[r2SCAN] Ge₂N₄Si (#122), Al at the Ge position (Al_Ge), 12.5% Al doping: net spin moment of the cell = 0.999 μB, largest spin moment on one atom = 0.071 μB